* bare molybdenum(110), reaction [C6H5N]H* + Mo(NMe2)4 → [C6H5N]Mo(NMe2)3* + HNMe2 (Mo(NMe2)4 = tetrakis(dimethylamido)molybdenum) at a full inhibitor layer of aniline (bound by aniline → C6H6N* + ½ H2; 2.6 per nm²), less one molecule per cell,, surface cell area 1.54 nm²: optB88-vdW//r2SCAN+rVV10 (remark: not checked against measurements) final-state energy with products adsorbed, relative to reactants at infinite separation -1.13 eV, energy of the separated products relative to the separated reactants -0.76 eV
* monoclinic hafnia (P21/c), tungsten at an interstitial site (W_i), charge +1, spin 1/2, about C1 symmetry, nucleus: O with 4 Hf at 2.15 to 2.42 Å and 1 W at 2.20 Å, 2.2 Å from the atom with the most spin: r2SCAN on HSE06 geometries (remark: in a test radical the isotropic part was over 25% off the all-electron value) ¹⁷O isotropic hyperfine coupling constant -8.67 MHz, axial component of the ¹⁷O hyperfine tensor, (A∥ − A_iso)/2 -3.19 MHz
* tetragonal Hf0.5Zr0.5O2 (P42/nmc) whose cation sites are 12.5% Y and 6.25% Ti and whose O sites are 3.12% vacant for charge compensation, zero pressure, one Hf13Zr13Y4Ti2O62 SQS: r2SCAN+rVV10 (remark: the tetragonal cell is distorted, and is tetragonal only on average) effective coordination number of Ti 4.7, mean bond length of titanium atoms 1.912 Å, effective coordination number of O 3.3, mean bond length of oxygen atoms 2.138 Å
* low-density amorphous InGaZnO4 (4.75 g/cm³), O atom (bonded to 1 Ga and 2 Zn at 1.83 to 1.97 Å), pristine, quenched model 3: r2SCAN with semicore states (remark: such values missed their lab check; a learned potential made the glass) ¹⁷O quadrupolar coupling constant C_Q 5.29 MHz
* TiN (100), bare, reaction Ru(EtCp)2 → Ru(EtCp)* + EtCp* (Ru(EtCp)2 = bis(ethylcyclopentadienyl)ruthenium), 10 Pa gas pressure, 1.16 nm² cell: transition-state theory on rev-vdW-DF2//r2SCAN+rVV10 (remark: this method missed its lab check on sticking probabilities; a structure isn't fully relaxed; its electronic state is in doubt; with estimated vibrations) log10 of the first-order rate constant for reaction of the adsorbed species, in s⁻¹, at 250 °C -6.4
* adatom-bearing Cu(111), reaction Cu* + 2 Htfac(g) → Cu(tfac)2(g) + H2(g) (tfac = trifluoroacetylacetonate) at the added Cu atom (originally bonded to 3 Cu), 1.37 nm² supercell: rev-vdW-DF2//r2SCAN+rVV10 (remark: not checked against measurements) overall reaction energy per removed atom 0.38 eV
* gaseous NbI3⁻, quartet, anion of: niobium triiodide: ωB97X-D3(BJ) harmonic normal-mode frequency no. 1 of 6 counted from the lowest 34 cm-1, harmonic normal-mode frequency no. 2 of 6 counted from the lowest 35 cm-1, harmonic normal-mode frequency no. 3 of 6 counted from the lowest 45 cm-1, harmonic normal-mode frequency no. 4 of 6 counted from the lowest 146 cm-1, harmonic normal-mode frequency no. 5 of 6 counted from the lowest 239 cm-1, harmonic normal-mode frequency no. 6 of 6 counted from the lowest 239 cm-1
* an extra Mg atom in phosphosilicate glass with one P to eight Si, Fermi level at mid-gap: PBEsol on r2SCAN geometries (remark: not checked against measurements; the glass is a bond-switching model; no lower charge was tried) ground-state charge state 0.00 e